DFT results

| compound | system | method | remark | Fermi level at the -1/-2 charge-state crossover, relative to the monolayer MoS₂ VBM [eV] |
|---|---|---|---|---|
| interstitial O near the interface of amorphous HfO2 on monolayer MoS2 | 0.1 Å into the monolayer MoS2 from interface 1, bonded to 1 S at charge 0, bonded to 1 H + 1 Hf at charge -2 | r²SCAN+rVV10 | one site in one model; a metastable level in HSE06; the defect moves or rebonds away from this site; the same calculation in HSE06 missed its lab check | 0.58 |